Calculated properties

MnTe (Cmc21) was studied in GGA-PBEsol (remark: doubtful), where its mean electron mass equals 1.01 m_e.
YScAl2N4 (Pmm2) (-1.5% equibiaxial strain in (100)) was studied in GGA-PBEsol, where its mean electron mass equals 0.34 m_e.
Within GGA-PBE, Al4PAs2Sb (Cm) (remark: doubtful) is found to have a mean electron mass of 0.33 m_e.
KLiH2Te2 (Pm) (+1.6% uniaxial strain along [001]) was studied in MS2, where its mean electron mass equals 0.70 m_e.